{"formula": "AlPSeSi", "sg": "P3m1", "case": "on the lattice of AlAsSiSe", "xc": "RS-DDH", "calculated smallest direct gap [eV]": 1.945}